Simulation summary

With DFT (PBEsol), we obtain for SnPb5O8 (P42212) an effective mass of electrons of 0.36 mₑ.
With DFT (PBE), we obtain for the Cr3S4-type Fe₃Se₄(010) surface (thickness t = 6.8 Å) a mean nearest-neighbour (NN) spacing of 2.315 Å, a slab thickness between the outermost nuclei of 5.497 Å and a separation of the closest pair of atoms of 2.235 Å.